Computed values

| Crystal | Space group | System | Functional | Remark | Result |
|---|---|---|---|---|---|
| CoAgAl | P3m1, #156 | biaxial ε$_{∥}$ = +1.6%, (0001) plane | DFT (r2SCAN) | - | volume per atom 14.7 Å^3/atom |
| Pt$_{3}$NiAl$_{4}$ | R3, #146 | - | r2SCAN+rVV10 | doubtful | DOS near E$_{F}$ (about ±0.2 eV) 0.177 states/eV per atom |
| WMoS$_{2}$Te$_{2}$ | - | two-dimensional (2D) nanosheet | DFT (r2SCAN) | - | valence band maximum below the vacuum level 5.24 eV |
| HfZr$_{3}$O$_{8}$ | P-42m, #111 | - | MACE-MPA-0 (machine-learned potential) | - | lowest Γ-point phonon frequency excluding acoustic modes (imaginary reported as negative) 32.38 cm^-1 |